Within HSE06 on r2SCAN geometries, an O atom (bonded to 1 Ga and 3 Zn; 3.70 Å from the defect) at interstitial H (charge +1; as a hydroxyl; nearest metals Zn at 2.4 Å, Zn at 2.4 Å, Zn at 2.5 Å, In at 2.8 Å and Ga at 2.8 Å) in In-Ga-Zn oxide (amorphous, 1:3:6 metal atomic ratio) (remark: such values missed their lab check; a learned potential made the glass; includes a lasting rearrangement of the glass) is found to have a ¹⁷O quadrupolar coupling constant C_Q of 2.69 MHz.

Within LAK on r2SCAN geometries, an O atom (bonded to 1 In and 2 Ga; to 2 In and 2 Ga without the defect; 2.91 Å from the defect) at an O vacancy holding one H (charge -1; as H on metal; the missing O was bonded to 2 In and 1 Ga; nearest metals Ga at 1.6 Å, In at 2.4 Å, In at 2.5 Å, Ga at 3.2 Å and Ga at 3.4 Å) in amorphous ternary oxide containing indium and gallium in a mole ratio of 1 to 2 (remark: such values missed their lab check; a learned potential made the glass; metals trap two of the electrons, and in HSE06 such forms are almost never as stable as charge +1; includes a lasting rearrangement of the glass) is found to have a ¹⁷O quadrupolar coupling constant C_Q of 6.04 MHz.

Within r2SCAN with semicore states, an O atom (bonded to 1 Ga and 2 Zn at 1.83 to 1.96 Å) in amorphous Ga-Zn oxide (Ga:Zn = 2:1) (defect-free, quenched sample 7) (remark: such values missed their lab check; a learned potential made the glass) is found to have a ¹⁷O quadrupolar coupling constant C_Q of 5.30 MHz.

Within r2SCAN with semicore states, an O atom (bonded to 1 In and 4 Zn at 1.94 to 2.26 Å) in amorphous ternary oxide containing indium and zinc in a mole ratio of 1 to 2 (defect-free, quenched sample 5) (remark: such values missed their lab check; a learned potential made the glass) is found to have a ¹⁷O quadrupolar coupling constant C_Q of -1.36 MHz.

Within LAK on r2SCAN geometries, an O atom (bonded to 1 In and 3 Ga at 1.88 to 2.55 Å) in In-Ga-Zn oxide (amorphous, 2:3:1 metal atomic ratio) (defect-free, quenched sample 3) (remark: such values missed their lab check; a learned potential made the glass) is found to have a ¹⁷O quadrupolar coupling constant C_Q of 4.41 MHz.

Within r²SCAN, an O atom (bonded to 3 Ga; 3.36 Å from the defect) at interstitial H (charge -1; as a hydroxyl; nearest metals Ga at 2.4 Å, Ga at 2.6 Å, Zn at 2.7 Å, Ga at 3.0 Å and Ga at 3.2 Å) in amorphous ternary oxide containing gallium and zinc in a mole ratio of 5 to 1 (remark: such values missed their lab check; a learned potential made the glass; metals trap two of the electrons; includes a lasting rearrangement of the glass) is found to have a ¹⁷O quadrupolar coupling constant C_Q of 5.07 MHz and a η (EFG) of 0.56.

An O atom (bonded to 2 Ga and 2 Zn at 1.85 to 2.18 Å) in amorphous ternary oxide containing gallium and zinc in a mole ratio of 1 to 1 (defect-free, quenched sample 6) was studied in LAK on r2SCAN geometries (remark: such values missed their lab check; a learned potential made the glass), where its ¹⁷O quadrupolar coupling constant C_Q equals 2.06 MHz.

Within LAK on r2SCAN geometries, an O atom (bonded to 1 In and 2 Ga; 2.45 Å from the defect) at interstitial H (charge +1; as a hydroxyl; nearest metals Ga at 2.4 Å, Ga at 2.6 Å, Ga at 2.7 Å, In at 2.8 Å and In at 2.9 Å) in amorphous ternary oxide containing indium and gallium in a mole ratio of 1 to 5 (remark: such values missed their lab check; a learned potential made the glass) is found to have a ¹⁷O quadrupolar coupling constant C_Q of 4.98 MHz.

An O atom (bonded to 3 In and 1 Ga; 3.78 Å from the defect) at an O vacancy holding one H (charge -1; as H on metal; the missing O was bonded to 1 In and 2 Ga; nearest metals Ga at 1.8 Å, Ga at 2.0 Å, In at 2.4 Å, Ga at 2.8 Å and In at 3.1 Å) in amorphous ternary oxide containing indium and gallium in a mole ratio of 2 to 1 was studied in LAK on r2SCAN geometries (remark: such values missed their lab check; a learned potential made the glass; it may ionize in a larger cell; metals trap two of the electrons, and in HSE06 such forms are almost never as stable as charge +1), where its ¹⁷O quadrupolar coupling constant C_Q equals -1.96 MHz.

An O atom (bonded to 2 Ga and 1 Zn; 3.05 Å from the defect) at an O vacancy (charge +2; the missing O was bonded to 3 Ga; nearest metals Ga at 2.3 Å, Ga at 2.3 Å, Ga at 2.9 Å, Zn at 3.0 Å and Ga at 3.0 Å) in In-Ga-Zn oxide (amorphous, 1:4:1 metal atomic ratio) was studied in r²SCAN (remark: such values missed their lab check; a learned potential made the glass; includes a lasting rearrangement of the glass), where its ¹⁷O quadrupolar coupling constant C_Q equals 4.69 MHz and its η (EFG) equals 0.71.

Within LAK on r2SCAN geometries, an O atom (bonded to 2 In and 1 Zn; 3.20 Å from the defect) at an O vacancy (charge +2; the missing O was bonded to 4 Zn; nearest metals Zn at 1.9 Å, Zn at 2.1 Å, Zn at 2.4 Å, Zn at 2.9 Å and Zn at 2.9 Å) in amorphous ternary oxide containing indium and zinc in a mole ratio of 1 to 3 (remark: such values missed their lab check; a learned potential made the glass) is found to have a ¹⁷O quadrupolar coupling constant C_Q of 4.74 MHz.

An O atom (bonded to 2 In, 1 Ga and 1 Zn at 1.80 to 2.23 Å) in In-Ga-Zn oxide (amorphous, 3:1:1 metal atomic ratio) (defect-free, quenched sample 7) was studied in LAK on r2SCAN geometries (remark: such values missed their lab check; a learned potential made the glass), where its ¹⁷O quadrupolar coupling constant C_Q equals -3.36 MHz.